Computed values

compound, system, functional, "d(Cl_ads–Mo_surf), shortest [Å]", "d(Ta_ads–Mo_surf), shortest [Å]", precursor Ta height above the top non-hydrogen atom of the undisturbed layer [Å], adsorbate net charge from Bader analysis [e]
clean Mo(110), "TaCl5 adsorbed on a full inhibitor layer of (dimethylamino)trimethylsilane (bound by SiMe3(NMe2) → SiC5H14N* + ½ H2; 2.0 per nm²), less one molecule per cell,, 1.54 nm² cell", r2SCAN+rVV10, 2.48, 2.72, -2.5, -1.60